Simulation summary

## 2H-GaP, -1.5% biaxial strain in the (0001) plane
LDA results
directional harmonic mean hole mass ⟨1/m_h*⟩⁻¹: 0.260 mₑ
elastic strain energy: 6.259 meV atom⁻¹
average in-plane normal stress (+ tensile, − compressive): -3.328 GPa
experimental value: unstrained GaP (F-43m): hole mass = 0.6 m_e (weighted average)

## HfSSe in No. 156
r2SCAN+D3(BJ) results
directional harmonic mean hole mass ⟨1/m_h*⟩⁻¹: 0.324 mₑ
modulus of rigidity (Hill average): 25.91 GPa
modulus of elasticity (Hill average): 63.08 GPa
elastic stiffness c11: 140.8 GPa
elastic stiffness c12: 27.49 GPa

## ordered In₀.₅Ga₀.₅Se in No. 160
PBE+D3(BJ) results
directional harmonic mean hole mass ⟨1/m_h*⟩⁻¹: 0.121 mₑ

## ZrSi₄GeN₈ in No. 82
LDA results
remark: doubtful
directional harmonic mean hole mass ⟨1/m_h*⟩⁻¹: 2.196 mₑ

## WHfO₅ in No. 26
revTPSS results
remark: doubtful
directional harmonic mean hole mass ⟨1/m_h*⟩⁻¹: 2.860 mₑ

## 2H-AlAgO₂
GGA-PBEsol results
remark: doubtful
directional harmonic mean hole mass ⟨1/m_h*⟩⁻¹: 2.337 mₑ

## ordered CuCl₀.₇₅Br₀.₂₅ in No. 156
GGA-PBE results
directional harmonic mean hole mass ⟨1/m_h*⟩⁻¹: 0.604 mₑ

## ordered Sb₂Se₁.₅Te₁.₂₅S₀.₂₅, two-dimensional crystal, +3% biaxial strain in its plane
GGA-PBE results
directional harmonic mean hole mass ⟨1/m_h*⟩⁻¹: 0.279 mₑ